Simulation summary

Compound	Space group	Case	Functional	Remark	Work function [eV]	lab value
delta′-NbN	P63/mmc	(10-10) surface, 5.1 Å film	PBE	-	3.0	NbN (phase not stated): work function = 3.92 eV
Co-Ga-Sn compound Co2GaSn	P4/mmm	(110)-oriented surface, 6.4 Å thin film	PBE	-	4.5	-
NbP (niobium phosphide)	I41md	(110)-oriented surface, 7.0 Å thin film	r2SCAN	-	3.9	-
Ir-Co compound IrCo	P63/mmc	(10-10)-oriented surface, 9.2 Å thin film	PBE	not the ground state	5.1	-
NiAl5	C2/m	(100) surface, 6.7 Å film	PBEsol	-	4.1	-
Hf-Zn-Sn compound Hf4ZnSn	C2/m	(010)-oriented surface, 7.3 Å thin film	PBE	-	3.7	-
(10-10)-oriented hexagonal close-packed Al surface	-	7.4 Å thin film	PBEsol	-	4.3	Al (phase not stated): work function = 4.28 eV (polycrystal or average over low-index faces)
Al-Cu compound AlCu	C2/m	(100)-oriented surface, 7.6 Å thin film	LDA	-	4.7	-
HfSeTe	P3m1	isolated sheet, 1-layer slab	PBE+D3(BJ)	-	4.8	-
Mn-Co-Au compound Mn2CoAu	P4/mmm	(110)-oriented surface, 4.2 Å thin film	PBEsol	not the ground state	4.7	-
ZrSnO4 (zirconium tin oxide)	I41/amd	(001)-oriented surface, 6.9 Å thin film	PBE	-	6.7	-
(001)-oriented AsNiSe surface	P213	8.8 Å thin film	PBE	-	4.8	-